Calculated properties

PBEsol predicts that Cu(100) with 25% of its top-layer atoms replaced by Pd (remark: the added element's arrangement is assumed) has a WF of 4.82 eV. HSE06 ΔSCF on r2SCAN+rVV10 geometries predicts that an N atom (bonded to 2 C and Sn; N-C 1.44 to 1.46 Å, N-Sn 2.06 Å; one of 2 alike) of intact adsorbed Sn(NMe2)4 on clean Si(100)-p(2×2) with buckled dimers (surface coverage 0.85 nm⁻²) (remark: not checked against measurements; at best metastable, as a reacted form is lower) has a ΔEB(N 1s) vs. gas-phase Sn[N(CH3)2]4 (N bonded to 2 C and Sn) of -0.28 eV. scalar-relativistic r2SCAN predicts that an isolated pair of neutral Be and Mo atoms (lowest electronic state found, relative to the separate atoms) (remark: not checked against measurements) has an interaction energy ΔE_int at 0.1 Å of 11418.1 eV, an interaction energy ΔE_int at 0.125 Å of 7864.8 eV, an interaction energy ΔE_int at 0.15 Å of 5683.9 eV, an interaction energy ΔE_int at 0.2 Å of 3319.6 eV, an interaction energy ΔE_int at 0.25 Å of 2157.3 eV and an interaction energy ΔE_int at 0.3 Å of 1471.6 eV. TASK gives a near-interface Ga vacancy with 2 added H in an amorphous Al2O3/amorphous InGa3Zn2O8 stack (depth in a-InGa3Zn2O8 = 2.2 Å, relative to interface 1) (remark: one site in one model; the glass itself may hold the carrier; includes a wider rearrangement of the stack; the same calculation in HSE06 missed its lab check) an ε(+3/+2) − E_VBM, a-InGa3Zn2O8 of 0.26 eV, an ε(+2/+1) − E_VBM, a-InGa3Zn2O8 of 0.21 eV and an ε(+1/-1) − E_VBM, a-InGa3Zn2O8 of 0.10 eV. r2SCAN+rVV10 on rescaled r2SCAN geometries predicts that the point defect Cl_i in purple plague (AuAl2) (Fm-3m, no. 225) (HCl and H2 partial pressures of 1 bar each, compound formation neglected) (remark: not checked against measurements) has a base-10 logarithm of the solid solubility of chlorine at 100 °C in atoms per matrix atom of -45.4, a base-10 logarithm of the solid solubility of chlorine at 400 °C in atoms per matrix atom of -26.8 and a base-10 logarithm of the solid solubility of chlorine at 800 °C in atoms per matrix atom of -18.1. PBE0-D3(BJ) on r2SCAN+rVV10 geometries predicts that the reaction Si-N + H2 → Si-H + H-N of one molecule with one Si-N bond in hydrogenated silicon nitride glass (SiN:H, H atomic fraction 20%) represented by Si44N62H26 (for one representative 1.71 Å Si–N bond, attacked Si coordinated by 4 N, leaving N by 3 Si, at 111° and 131° to the breaking bond) (remark: the same calculation in r2SCAN+rVV10 missed its lab check on reaction energies; the glass is a bond-switching model; the attacked bond doesn't fully break) has an E(product) − E(empty glass) − E(free molecule) of 1.62 eV. r2SCAN gives an O atom (bonded to 2 Ga and 2 Zn at 1.85 to 2.09 Å) in amorphous ternary oxide containing gallium and zinc in a mole ratio of 1 to 1 (defect-free, melt-quenched sample 1) (remark: such values missed their lab check; a learned potential made the glass) a NQCC C_Q for ¹⁷O of 3.19 MHz and a η (EFG) of 0.10. LDA gives tetragonal P42/nmc Hf0.5Zr0.5O2 with Sc substituting 18.8% of the cation sites and charge-compensating vacancies on 4.69% of the O sites (no applied stress, one SQS realization with cell contents Hf13Zr13Sc6O61) (remark: not checked against measurements; the tetragonal cell is distorted, and is tetragonal only on average; nearer to cubic than to tetragonal) a smallest pseudocubic lattice constant of 5.026 Å, an intermediate pseudocubic lattice parameter of 5.027 Å and a longest edge of the pseudocubic cell of 5.029 Å. PW6B95-D3(BJ)//ωB97X-D3(BJ) gives the gas-phase ligand exchange Ru(acac)2(CO)2 + Si2H6 → RuH(acac)(CO)2 + CH3C(O)CHC(CH3)OSiH2SiH3 (acac: acetylacetonate) (remark: not checked against measurements; part of the path wasn't followed, so the barrier may be higher) a singlet TS enthalpy relative to isolated reactants (T = 298 K) of 98.4 kJ/mol. HISS predicts that the point defect H_i in ordered Hf0.5Zr0.5O2 (Pc, no. 7) (μ_tot(q = +1) = 0 μB, μ_tot(q = 0) = 1 μB) (remark: one charge is never the lowest (negative U); from an extrapolated curve; such values missed their lab check) has a relaxation energy in charge state 0, from the equilibrium geometry of charge state +1 of 1.01 eV and a Huang–Rhys S of the final charge state 0 after a vertical transition at the geometry of charge state +1 of 19. harmonic transition-state theory on rev-vdW-DF2 predicts that the reaction NH3* + F* → NH2* + HF* on Mo(321) precovered with 7.2 F per nm² (1.11 nm² cell) (remark: this method missed its lab check on clean surfaces' barriers; an adsorbed state may be short-lived) has a log10 kb (s⁻¹ per site, unit coverages) at 300 °C of 9.9. rev-vdW-DF2 predicts that Rh(cyclo[CCHCHCHCH])(CO)2 adsorbed on Al/Rh-terminated RhAl(110) (remark: this method missed its lab check) has a formation energy ΔEf with respect to solid rhodium and gaseous CH4, H2O and H2 of 7.92 eV.